Simulation summary

r2SCAN gives Ca3Cu2Ge4 [C2/m] a shear modulus of 40.3 GPa, an elastic modulus of 99.8 GPa, a Poisson ratio of 0.24, a theoretical density of 4.67 g/cc, an inverse volume compressibility of 59.9 GPa and an AU of 0.49. r2SCAN gives Ti3As [I-4] a shear modulus of 79.2 GPa, an elastic modulus of 200 GPa, a Poisson ratio of 0.26, a theoretical density of 5.55 g/cc, an inverse volume compressibility of 140 GPa and an AU of 0.06. r2SCAN predicts that Ga5Pd2Y [Immm] has a shear modulus of 32.2 GPa, an elastic modulus of 87.6 GPa, a Poisson ratio of 0.36, a theoretical density of 7.66 g/cc, an inverse volume compressibility of 105 GPa and an AU of 0.35. r2SCAN predicts that ZrSi2 [P6222] has a shear modulus of 103 GPa, an elastic modulus of 247 GPa, a Poisson ratio of 0.20, a theoretical density of 4.91 g/cc, an inverse volume compressibility of 135 GPa and an AU of 0.18. Experimentally, ZrSi2 (Cmcm) has a Young's modulus of 268 GPa (293 K) and a Poisson's ratio of 0.22. Experimentally, ZrSi2 (orthorhombic, Cmcm) has a density of 4.88 g/cm³ (theoretical density). r2SCAN gives PbPd2Dy2 [P4/mbm] a shear modulus of 32.6 GPa, an elastic modulus of 87.4 GPa, a Poisson ratio of 0.34, a theoretical density of 11.2 g/cc, an inverse volume compressibility of 92.1 GPa and an AU of 0.06. r2SCAN gives Mn2MoWP4 [P-6m2] a shear modulus of 117 GPa, an elastic modulus of 278 GPa, a Poisson ratio of 0.19, a theoretical density of 7.64 g/cc, an inverse volume compressibility of 145 GPa and an AU of 0.61. r2SCAN predicts that SnCuGd3S7 [P63] has a shear modulus of 29.5 GPa, an elastic modulus of 76.2 GPa, a Poisson ratio of 0.29, a theoretical density of 5.57 g/cc, an inverse volume compressibility of 60.6 GPa and an AU of 0.61. Measurements on it find a density of 5.69 g/cm³ (hexagonal, calculated from X-ray cell). r2SCAN+U predicts that CoSO4F [P-1] has a shear modulus of 24.9 GPa, an elastic modulus of 65.7 GPa, a Poisson ratio of 0.32, a theoretical density of 3.44 g/cc, an inverse volume compressibility of 60.4 GPa and an AU of 5.5. r2SCAN+rVV10 predicts that NiSeCl [Pmmn] has a shear modulus of 25.2 GPa, an elastic modulus of 61.7 GPa, a Poisson ratio of 0.22, a theoretical density of 5.00 g/cc, an inverse volume compressibility of 31.1 GPa and an AU of 1.7. r2SCAN gives Ca2MgGaN [P4/mmm] a shear modulus of 43.4 GPa, an elastic modulus of 105 GPa, a Poisson ratio of 0.21, a theoretical density of 3.08 g/cc, an inverse volume compressibility of 60.2 GPa and an AU of 0.29. r2SCAN predicts that Al2V5C3 [R-3m] has a shear modulus of 152 GPa, an elastic modulus of 363 GPa, a Poisson ratio of 0.20, a theoretical density of 5.08 g/cc, an inverse volume compressibility of 199 GPa and an AU of 0.06. r2SCAN gives AlCa4Si3 [Pmm2] a shear modulus of 39.2 GPa, an elastic modulus of 93.6 GPa, a Poisson ratio of 0.20, a theoretical density of 2.27 g/cc, an inverse volume compressibility of 51.1 GPa and an AU of 0.10.